r2SCAN-D4/SMD//B3LYP-D4 run on the aqueous oxidation of the Ge-Si bond of GeH2(SiH3)-SiH3 (a cluster model of SiGe) by H2O2 with H3O⁺, 3 further explicit waters, etchant at 1 mol/L, its parts already together, one-step oxidation (remark: this method missed its lab check; the change with temperature is unreliable; another saddle is lower in this method; ωB97M-V's barriers for Ge and SiGe are far above those from measured etch rates) finished: log10 of the Eyring rate per bond in s⁻¹ (80 °C, 1 mol/L of preassociated etchant) = -3.1
DLPNO-CCSD(T)/CBS//B3LYP-D4 plus ωB97M-V/SMD solvation run on Si-Si bond cleavage in SiH2(SiH3)-SiH3 (a cluster model of silicon) by HF in aqueous solution, adduct-free direct pathway, 1 M etchant, 4 added explicit waters (remark: this method missed its lab check; the change with temperature is unreliable) finished: log10 of the Eyring rate per bond in s⁻¹ (80 °C, 1 mol/L of etchant) = -6.5
ωB97M-V/SMD//B3LYP-D4 run on Ge-H bond cleavage in GeH(SiH3)(OH)-H (SiGe cluster model) by aqueous OH⁻, 3 added explicit waters, c(etchant) = 1 mol/L, along the associative path (remark: this method missed its lab check; rough, as its top isn't a saddle; ωB97M-V's barriers for Ge and SiGe are far above those from measured etch rates) finished: log10 of the Eyring rate per bond in s⁻¹ (25 °C, 1 mol/L of etchant) = -3.9, log10 of the second-order Eyring rate constant per bond in L mol⁻¹ s⁻¹ (25 °C, dilute limit) = -3.9
LC-ωPBE-D3(BJ)/SMD//B3LYP-D4 run on Si–H bond cleavage in SiH(SiH3)2-H (Si cluster model) by H2O in aqueous solution, 6 additional explicit water molecules, pure water, associative mechanism (remark: this method missed its lab check; the change with temperature is unreliable) finished: log10 of the Eyring rate per bond in s⁻¹ (80 °C, in pure water) = -4.8, log10 of the Eyring rate per bond in s⁻¹ (160 °C, in pure water) = -3.1